First-principles data

compound  symmetry  case  theory  cell volume per atom [Å^3/atom]
rhombohedral Rb₄MgP₂  R-3m, rhombohedral  -  PBEsol+D3  38.7
CaPdAl6  P4/mmm  -0.8% biaxial strain in the (001) plane  GGA-PBEsol  18.9